Simulation summary

CH3CHC* on Ni(111)
functional: rev-vdW-DF2
d(C_ads–Ni_surf), shortest: 1.84 angstrom
maximum C-C bond length within the adsorbate: 1.50 angstrom
C–H bond length in the adsorbate: 1.10 angstrom

CH2CHCH2 adsorbed on the Al/Ni-terminated NiAl(110) surface
functional: rev-vdW-DF2
d(C_ads–Ni_surf), shortest: 2.12 angstrom
d(C_ads–Al_surf), shortest: 2.08 angstrom
r_max(C–H), adsorbate-internal bonds: 1.10 angstrom
maximum C-C bond length within the adsorbate: 1.46 angstrom

COH adsorbed on Ni-terminated δ-Ni2Si(100) (axes b < a < c)
functional: rev-vdW-DF2
d(C_ads–Ni_surf), shortest: 1.89 angstrom
d(C_ads–Si_surf), shortest: 2.16 angstrom
C–O bond length in the adsorbate: 1.34 angstrom
O–H bond length in the adsorbate: 0.98 angstrom